When a surface Rh atom (bonded to 9 Rh, and to Mo of the adsorbate; 0.1 Å above the adsorbate-free surface's top heavy atom) beside the adsorbed product of the step MoO2Cl2 → MoO2Cl* + Cl* on pristine rhodium (111) substrate (areal coverage of 1.01 per square nanometer) is calculated with r2SCAN on r2SCAN+rVV10 geometries (remark: the product may have lower forms), the ground-state partial charge on Rh from Bader analysis is -0.24 e and the Bader charge of Rh with the core hole (hole charge included) is -0.33 e.